With r2SCAN+rVV10, we obtain for AgFeBr$_2$I$_2$ (space group #5) a conduction-band effective mass of 4.97 mₑ. Calculations on MgCd$_2$Zn$_3$Te$_6$ (space group #156) with r2SCAN yield a conduction-band effective mass of 0.12 mₑ. With PBEsol, we obtain for Li$_2$RaSiSe$_4$ (space group #121) a conduction-band effective mass of 0.40 mₑ. With LAK, we obtain for WO$_3$ (tungstic oxide) (space group #113) (remark: doubtful) a conduction-band effective mass of 0.39 mₑ. Experimentally, WO3 (P21/c) has an electron mass of 0.9 m_e (298 K, approximate value). Calculations on beta-quartz silicon dioxide (-0.8% [0001] uniaxial strain) with PBEsol yield a conduction-band effective mass of 0.53 mₑ. As measured, SiO2 (amorphous) has an electron mass of 0.5 m_e (film, tunnelling effective mass, thermally grown thin oxide, Fowler-Nordheim tunnelling). With LDA, we obtain for C$_3$S$_2$ (tricarbon disulfide) (space group #64) a conduction-band effective mass of 1.37 mₑ. Calculations on GeSiCSn (space group #24) (+1% [010] uniaxial strain) with r2SCAN yield a conduction-band effective mass of 0.38 mₑ. With PBEsol, we obtain for Na3CrI6 (space group P-31c) a conduction-band effective mass of 5.29 mₑ. With HSE06, we obtain for BeHgZn2S3Se (space group Cm, monoclinic) a conduction-band effective mass of 0.19 mₑ. With r2SCAN, we obtain for MgZnGa2Al2O8 (space group Imm2) (-1% biaxial strain in the (001) plane) a conduction-band effective mass of 0.33 mₑ. Calculations on BaAl2O4 (space group P6322) (+1.2% uniaxial strain along [0001]) with r2SCAN yield a conduction-band effective mass of 0.46 mₑ. Calculations on SiS$_2$ (silicon(IV) sulfide) (space group #140) (at the lattice parameters of SiSe$_2$) with PBEsol+D3(BJ)+SOC yield a conduction-band effective mass of 0.84 mₑ. With r2SCAN, we obtain for MnCoF$_6$ (space group #148) (remark: not the ground state) a conduction-band effective mass of 3.51 mₑ. With HSE06, we obtain for LaAuO$_2$ (space group #58) (+1.5% equibiaxial strain in (010), other strain components zero) a conduction-band effective mass of 0.39 mₑ. Calculations on C6H14Fe2N4O4Te2 (space group P-1) with HSE06+D3 (remark: doubtful) yield a conduction-band effective mass of 6.16 mₑ. Calculations on KNaSr2Cl6 (space group R3) (-2.4% biaxial strain in the (10-10) plane) with LDA yield a conduction-band effective mass of 0.42 mₑ. Calculations on GaBr$_2$ (gallium(II) bromide) (space group #12) (under 3 GPa) with SOGGA11 yield a conduction-band effective mass of 0.40 mₑ. With r2SCAN, we obtain for Sc3InGaN5 (space group Imm2) (-3% biaxial strain in the (001) plane) a conduction-band effective mass of 0.35 mₑ. With mBEEF, we obtain for InTlF$_6$ (space group #148) (at the lattice parameters of InRhF$_6$) a conduction-band effective mass of 0.55 mₑ. With PBEsol, we obtain for Cs3RbO2 (space group P-4m2) a conduction-band effective mass of 0.35 mₑ. With rVV10, we obtain for C6H8Cl2N2Pd (space group P2/c) (+2% biaxial strain in the (010) plane) a conduction-band effective mass of 1.69 mₑ. With rVV10, we obtain for C$_6$H$_{17}$AsN$_2$O$_5$ (space group #2) (remark: doubtful: the cell isn't fully relaxed) a conduction-band effective mass of 0.96 mₑ. With vdW-DF-cx, we obtain for Ba$_2$CdB$_2$O$_6$ (space group #166) a conduction-band effective mass of 0.42 mₑ. Calculations on C$_2$Cl$_4$N$_3$P (space group #63) with r2SCAN+D4 yield a conduction-band effective mass of 4.52 mₑ. Calculations on Sr4PBiS (space group I4mm) (at 3 GPa) with v2-sregTM yield a conduction-band effective mass of 0.31 mₑ. Calculations on a 2D slab of GeBiSbTe4 with PBEsol yield a conduction-band effective mass of 0.10 mₑ. Calculations on GaAlSe3 (space group Cmc21) (+1.2% biaxial strain in the (010) plane) with r2SCAN+D3(BJ) yield a conduction-band effective mass of 0.41 mₑ. With optB88-vdW, we obtain for MgZn$_3$Se$_2$Te$_2$ (space group #25) a conduction-band effective mass of 0.10 mₑ. With r2SCAN+D3(BJ), we obtain for C$_4$H$_6$O$_2$Te$_2$ (space group #2) (remark: doubtful) a conduction-band effective mass of 2.06 mₑ. Calculations on β-NaFeO2-type magnesium silicon nitride with mBJ yield a conduction-band effective mass of 0.39 mₑ. With WC, we obtain for K2TiBr4I2 (space group C2/m) (at 3 GPa) (remark: doubtful) a conduction-band effective mass of 1.26 mₑ. Calculations on Te2I (space group C2/m) with HSE06+D3(BJ) yield a conduction-band effective mass of 0.24 mₑ.